Simulation summary

AgNi2Mg6 in P-3m1, keeping the Mg6Ir2Ag lattice
functional: LDA
density of states within about 0.2 eV of the Fermi level: 0.453 states/eV per atom

Zn6BeTe7 in R3
functional: PBEsol
bulk modulus: 52 GPa